Simulation summary

orthorhombic intermetallic ScHf₃ (Cmcm, #63) by r2SCAN -> energy of formation 0.0 eV per atom
LaInS3 (Pnma) by r2SCAN -> energy of formation -1.6 eV per atom